DFT results

B2GP-PLYP-D3(BJ)//ωB97X-D3(BJ) gives the gas-phase dissociative ionization e⁻ + MoCpH(CO)2 → MoCpH(CO) + CO⁺ + 2 e⁻ (remark: not checked against measurements; a ground state's spin is unsure) a 0 K thermochemical threshold energy of 16.21 eV.